First-principles data

Crystal & Space group & System & Method & Remark & Formation energy E$_f$ [eV] \\
\hline
monoclinic La$_2$CoGe$_2$ & C2/m, No. 12 & $\mathrm{v_{La}}^{×}$ (11-fold site), vs. pure elements, 30 atoms/cell & DFT-r2SCAN & - & 4.35 \\
Cd2SnO4 & Pbam & neutral Sn vacancy, 28-atom cell, from the pure elements & DFT-HSE06 & doubtful: it includes the strain energy of another functional's geometry & 11.58 \\
TaHfS2Te2 & #156 & neutral V_S (next to 3 Ta), 24-atom cell, from the pure elements & rMS-RPBEl & doubtful: it includes the strain energy of another functional's geometry & 2.23 \\
tetragonal Ag$_5$Cu$_3$ & P$\bar{4}$m2, No. 115 & $\mathrm{v_{Ag}}^{×}$ (site 2 of 4), supercell of 32 atoms, under copper-rich conditions & DFT-PBEsol & - & 1.06 \\
orthorhombic WMoRu$_4$Ir$_2$ & Amm2, No. 38 & $\mathrm{Mo_{Ir}}^{×}$, vs. pure elements, 32 atoms/cell & DFT-r2SCAN & - & 1.27 \\
monoclinic Mg$_2$HfTiN$_4$ & P2/m, No. 10 & $\mathrm{v_{Mg}}^{×}$ (site 1 of 2), vs. pure elements, 32 atoms/cell & DFT-r2SCAN & - & 5.63 \\
cubic TiPtCuAl & F$\bar{4}$3m, No. 216 & $\mathrm{Al_{Pt}}^{×}$, vs. pure elements, 32 atoms/cell & PET-OMat-S (machine-learned potential) & - & 2.21 \\
trigonal BeZn$_2$Se$_2$Te & P3m1, No. 156 & $\mathrm{Zn_{Te}}^{×}$, vs. pure elements, 24 atoms/cell & TM & doubtful: it includes the strain energy of another functional's geometry & 4.50 \\
TiW3 & Fm-3m & neutral Ti-on-W antisite (next to 8 W), 32-atom cell, W-rich & PET-MAD-S 1.6 (machine-learned potential) & - & 0.83 \\
UPdSn & P63/mmc & neutral U vacancy, 36-atom cell, from the pure elements & DFT-r2SCAN & - & 1.14 \\
monoclinic Sn$_2$Ge$_6$Se$_7$Te & Pm, No. 6 & $\mathrm{v_{Ge}}^{×}$ (site 5 of 6), vs. pure elements, 32 atoms/cell & DFT (LDA) & doubtful: it includes the strain energy of another functional's geometry & 1.34 \\
rhombohedral Zn$_8$STe$_7$ & R3m, No. 160 & $\mathrm{v_{Te}}^{×}$ (site 6 of 7), vs. pure elements, 48 atoms/cell & PET-OMAD-S (machine-learned potential) & doubtful: the cells may differ in a second way, such as a distortion that only some of them made, so their differences needn't come from the stated change & 2.91 \\
orthorhombic HfPd$_6$Zn$_5$ & Cmmm, No. 65 & $\mathrm{Zn_{Pd}}^{×}$ (next to 2 Hf, 4 Pd and 6 Zn), vs. pure elements, 36 atoms/cell & DFT-PBEsol & - & 1.49 \\
rhombohedral Hg$_2$Zn$_5$Te$_7$ & R3m, No. 160 & $\mathrm{v_{Hg}}^{×}$ (site 1 of 2), vs. pure elements, 42 atoms/cell & r2SCAN+D3(BJ)-ATM & doubtful: it includes the strain energy of another functional's geometry & 1.41 \\
tetragonal Sc$_3$RuAg$_2$ & P4/mmm, No. 123 & $\mathrm{v_{Sc}}^{×}$ (14-fold site), vs. pure elements, 24 atoms/cell & PET-MAD-S 1.6 (machine-learned potential) & - & 1.86 \\
monoclinic Ba$_2$SrPd$_9$ & C2/m, No. 12 & $\mathrm{Pd_{i}}^{×}$, vs. pure elements, 36 atoms/cell & vdW-DF3-opt1 & doubtful: it includes the strain energy of another functional's geometry & 1.63 \\
FeCoAl12 & Amm2 & neutral Al vacancy (next to 9 Al and 2 Co), 28-atom cell, from the pure elements & PET-OMat-S (machine-learned potential) & - & 0.84 \\
trigonal Mg$_3$Cu$_2$Zn$_2$P$_4$ & P$\bar{3}$m1, No. 164 & $\mathrm{Cu_{Zn}}^{×}$, vs. pure elements, 33 atoms/cell & DFT-r2SCAN & - & 0.01 \\
rhombohedral Y$_8$CSe$_3$S$_4$ & R$\bar{3}$m, No. 166 & $\mathrm{Y_{i}}^{×}$, vs. pure elements, 32 atoms/cell & DFT-HSE06 & doubtful: it includes the strain energy of another functional's geometry & 5.01 \\
tetragonal La$_5$Ag$_2$Sb & I4/mcm, No. 140 & $\mathrm{v_{Ag}}^{×}$, vs. pure elements, 32 atoms/cell & DFT-HSE06 & doubtful: it includes the strain energy of another functional's geometry & 1.00 \\
cubic NbMnFeAl & F$\bar{4}$3m, No. 216 & $\mathrm{Al_{Fe}}^{×}$, vs. pure elements, 32 atoms/cell & optB86b-vdW & doubtful: it includes the strain energy of another functional's geometry & 0.86 \\
Ni2CuAl3 & P21/m & neutral Ni vacancy (site 1 of 2), 24-atom cell, from the pure elements & DFT (LDA) & doubtful: it includes the strain energy of another functional's geometry & 1.43 \\
FrCoF3 & P63/mmc & neutral Fr vacancy, 30-atom cell, from the pure elements & DFT-r2SCAN & doubtful: the cells may be in different spin or electronic states, so their differences needn't come from the stated change & 2.80 \\
tetragonal Y$_6$ZnGeN$_8$ & P$\bar{4}$2m, No. 111 & $\mathrm{v_{N}}^{×}$ (next to 3 Y and 1 Zn), vs. pure elements, 32 atoms/cell & r2SCAN+D3(BJ)-ATM & doubtful: the cell isn't fully relaxed & 2.61 \\
CoAl3 & P-3m1 & neutral Al vacancy (12-fold site), 36-atom cell, Al-rich & r2SCAN+rVV10 & - & 0.83 \\
cubic La$_6$In$_2$NO & Fm$\bar{3}$m, No. 225 & $\mathrm{C_{i}}^{×}$, vs. pure elements, 40 atoms/cell & DFT-HSE06 & doubtful: it includes the strain energy of another functional's geometry & 1.11 \\
orthorhombic ScZrCu$_{10}$ & Pmmm, No. 47 & $\mathrm{v_{Cu}}^{×}$ (site 1 of 5), vs. pure elements, 24 atoms/cell & DFT-PBEsol & - & 1.12 \\
tetragonal In$_5$GaS$_8$ & I$\bar{4}$, No. 82 & $\mathrm{v_{S}}^{×}$ (next to 4 In), vs. pure elements, 28 atoms/cell & DFT-PBEsol & - & 1.20 \\
Ca4Sb2S & I-42d & neutral S vacancy, 28-atom cell, from the pure elements & r2SCAN+D3(BJ)-ATM & - & 5.03 \\
tetragonal MgY$_2$In$_9$ & P4/mmm, No. 123 & $\mathrm{v_{In}}^{×}$ (site 1 of 4), vs. pure elements, 24 atoms/cell & r2SCAN+SOC & doubtful: it includes the strain energy of another functional's geometry & 0.43 \\
orthorhombic Mo$_2$S$_3$Se & Pmc2$_1$, No. 26 & $\mathrm{v_{S}}^{×}$ (site 2 of 3), vs. pure elements, 24 atoms/cell & HSE06+D3(BJ) & doubtful: it includes the strain energy of another functional's geometry & 3.93 \\
CuAlTiS4 & Imma & neutral Ti interstitial, 28-atom cell, from the pure elements & DFT-r2SCAN & - & -0.63 \\